Computed values

## YCuSn(10-12) slab (space group P63mc)
r2SCAN results
remark: on the Cu side of (10−12), next to Cu and Y
dissociative chemisorption energy of CH4 with fragments on neighbouring sites at the r²SCAN level: -1.05 eV

## NaScSnO4 (space group Pmc21)
r2SCAN+rVV10 results
V/N: 11.8 A^3/atom

## IrTaO4 (space group I41md), (301) surface
r2SCAN results
remark: may be polar
surface energy per unit area: 1.74 J m⁻²

## Cu2Au(010) slab (space group Cmcm)
r2SCAN results
WF: 4.78 eV